Simulation summary

Formula; Symmetry; Case; Functional; Remark; Result; measured
NiSi2; Fm-3m; -; r2SCAN; -; "√⟨v_F²⟩ 7.34 10⁵ m/s; a-axis plasma frequency 5.46 eV; ωp,b 5.46 eV; plasma frequency along the c axis 5.46 eV"; -
ScSi3 (scandium silicide); Cmcm; N interstitial (N_i); r2SCAN; -; "N binding energy (one added atom) 0.12 eV; partial atomic volume of a single added N atom 6.8 Å3; change in total magnetic moment of the cell on adding one N atom 0.00 μ_B"; -
Mn5Ga2Si (manganese gallium silicide); I4/mmm; (112) face; r2SCAN; -; work function Φ 4.23 eV; -
beta-GaS; P63/mmc; -; r2SCAN+rVV10; -; "crystal density 3.93 g/cm3; energy relative to competing phases -91 meV per atom; cohesive energy 3.83 eV/atom"; density 3.86 g/cm³ (hexagonal (lamellar))
antifluorite magnesium germanide; Fm-3m; F interstitial (F_i); r2SCAN; may include the filling of a band; F binding energy (one added atom) 3.40 eV; -
V3GeC; Cmcm; -; PBEsol; -; calculated bandgap energy 0.00 eV; -
intermetallic IrCdIn(010) surface; Pmmm; -; r2SCAN; -; work function Φ 4.04 eV; -
Hf2FeSi2 (hafnium iron silicide); C2/m; -; r2SCAN+rVV10; -; "crystal density 10.03 g/cm3; energy relative to competing phases 8 meV per atom; cohesive energy 6.35 eV/atom; D(EF) 0.44 per eV per atom"; -
La4ZrN4; P-3m1; -; r2SCAN; -; "elongation of the equilibrium crystal shape 1; flatness of the crystal's equilibrium form 1.25; relative area of the most exposed facet family in the Wulff construction 34 %; weighted surface energy γ̄ (Wulff shape) 0.769 J/m²; E_f of a 5 nm nanoparticle -1.299 eV/atom; Wulff crystal sphericity 0.89"; -
Lu2Ge2O7; C2/m; -; HSE06; -; calculated bandgap energy 5.75 eV; -
SrMoO3 (strontium molybdate(IV)); Imma; -; r2SCAN; -; volume 12.6 Å3/atom; -
ZnAlAsTe; R3m; -; r2SCAN+rVV10; -; formation energy -0.52 eV/atom; -